Computed values

Calculations on monoclinic CsBiF4 (C2, no. 5) with DFT-r2SCAN (remark: doubtful) yield a conduction-band effective mass of 1.38 m0.
With rev-vdW-DF2, we obtain for TiSnPtSe6 (Cm) a conduction-band effective mass of 0.82 m0.
With DFT-r2SCAN, we obtain for Ba2Cu2Cd2Te5 (P1) a conduction-band effective mass of 0.38 m0.
Calculations on RaBi2O6 (P-31m) with MS-PBEl yield a conduction-band effective mass of 0.42 m0.
Calculations on monoclinic AlB3N4 (Cm, no. 8) with HLE17 yield a conduction-band effective mass of 0.85 m0.
With DFT-r2SCAN, we obtain for orthorhombic CsAlTe2 (Ama2, no. 40) a conduction-band effective mass of 0.68 m0.
Calculations on trigonal InAlSb2 (P3m1, no. 156) with WC yield a conduction-band effective mass of 0.03 m0.
Calculations on Sr2Cu2MgO2Se2 (I4/mmm) (at 8 GPa) with DFT-HSE06 yield a conduction-band effective mass of 0.24 m0.
With mTASK, we obtain for BaBi2PdO5 (P4/mbm) (remark: doubtful) a conduction-band effective mass of 2.89 m0.
Calculations on orthorhombic Cs2K4I5Br (Amm2, no. 38) ([001], [010] shear strain component = +1.8%) with HISS+SOC yield a conduction-band effective mass of 0.37 m0.
With r2SCAN+D3(BJ), we obtain for CO2 (Pnma) (at 1 GPa) a conduction-band effective mass of 0.82 m0.
Calculations on trigonal Mg2SiO4 (dimagnesium silicate) (P-3m1, no. 164) (under biaxial strain of -1.6% in the (0001) plane) with PBEsol+D3(BJ) yield a conduction-band effective mass of 0.40 m0.
Calculations on orthorhombic ScNaSnS4 (Imma, no. 74) with r2SCAN+D3(BJ)-ATM yield a conduction-band effective mass of 0.26 m0.
Calculations on cubic Be3HgS4 (P-43m, no. 215) with HLE17 yield a conduction-band effective mass of 0.27 m0.
With DFT-PBEsol, we obtain for monoclinic indium orthoniobate (+1.6% uniaxial strain parallel to [100]) a conduction-band effective mass of 1.07 m0.
Calculations on monoclinic tungstia (P2_1/c, no. 14) ((010) plane strained biaxially by +1.5%, remaining dimensions unchanged) with DFT-HSE06 yield a conduction-band effective mass of 0.37 m0. Measurements on unstrained WO3 (P21/c) find an electron mass of 0.9 m_e (298 K, approximate value).
With vdW-DF3-opt2, we obtain for tetragonal Na2InAlS4 (I-4, no. 82) a conduction-band effective mass of 0.30 m0.
With DFT-HSE06, we obtain for rhombohedral Li7TaO6 (R3, no. 146) ([11-20], [1-100] shear strain component = +4.5%) (remark: doubtful) a conduction-band effective mass of 2.17 m0.
With DFT-PBEsol, we obtain for trigonal Cd3Hg2Zn3S8 (P3m1, no. 156) (under uniaxial strain of -1.5% in the [0001] direction, other dimensions fixed) a conduction-band effective mass of 0.09 m0.
Calculations on monoclinic HgPbZnCdS4 (Cm, no. 8) with DFT-r2SCAN yield a conduction-band effective mass of 0.34 m0.
Calculations on triclinic Sn6H16O4P2 (P-1, no. 2) (under biaxial strain of +1.5% in the (100) plane) with DFT-r2SCAN yield a conduction-band effective mass of 0.60 m0.
Calculations on CsO2Cl (Cmcm) (-1.5% biaxial strain in the (100) plane) with mTASK yield a conduction-band effective mass of 1.09 m0.
Calculations on hexagonal lanthanum sesquioxide with DFT-HSE06 yield a conduction-band effective mass of 1.00 m0.
With DFT-PBEsol, we obtain for Na4Li4HfSnO8 (P-1) a conduction-band effective mass of 0.45 m0.
With DFT-HSE06, we obtain for AlGaN2 (P3m1) (+1.2% uniaxial strain along [11-20]) a conduction-band effective mass of 0.26 m0.
Calculations on cubic CsNa2Bi (Fm-3m, no. 225) with DFT-r2SCAN yield a conduction-band effective mass of 0.07 m0.
Calculations on BTe3O3F15 (P63/m) (-3% biaxial strain in the (0001) plane) with DFT-r2SCAN yield a conduction-band effective mass of 1.09 m0.
With DFT-PBEsol, we obtain for KAgF2 (Pmma) a conduction-band effective mass of 0.44 m0.
Calculations on cubic VCoSi (F-43m, no. 216) with WC yield a conduction-band effective mass of 0.34 m0.
Calculations on PbZrP2O8 (C2/m) (on the lattice of BaZrP2O8) with rSCAN (remark: doubtful) yield a conduction-band effective mass of 1.32 m0.
Calculations on triclinic C6Al2Cl10N2S4 (P-1, no. 2) with DFT (LDA) (remark: doubtful) yield a conduction-band effective mass of 1.81 m0.
With MS0, we obtain for orthorhombic Na3PS4 (sodium tetrathiophosphate) (Pmn2_1, no. 31) (with the lattice vectors of Na3PSe4) a conduction-band effective mass of 0.45 m0.